Calculated properties

DFT-PBEsol gives ordered Ta$_{0.4}$Nb$_{0.6}$P in C2/m a density of states within about 0.2 eV of the Fermi level of 0.617 states/eV per atom.
DFT-PBEsol predicts that titanium aluminum carbide (Ti$_{5}$Al$_{2}$C$_{3}$) in R-3m has a density of states within about 0.2 eV of the Fermi level of 0.314 states/eV per atom.
DFT-PBE gives hafnium molybdenum nitride (HfMoN) in P3m1 a density of states within about 0.2 eV of the Fermi level of 0.309 states/eV per atom and a mean Fermi velocity of 5.729 10⁵ m/s.
DFT-PBE predicts that FeCO$_{3}$ in R-3c (P = 5 GPa) has a density of states within about 0.2 eV of the Fermi level of 0.813 states/eV per atom, a spin polarisation near the Fermi level of -100 % and a largest spin moment on one atom of 3.495 μB. In the lab, FeCO3 (calcite type, R-3c) at ambient pressure shows an ordered moment of 5 μB (for Fe, neutron diffraction).